Calculations on La$_2$NiGaSi$_2$ (space group #44) (compare: mixture) with RPBE against the same mixture relaxed again yield an energy above the competing-phase mixture (RPBE) of 33 meV atom⁻¹.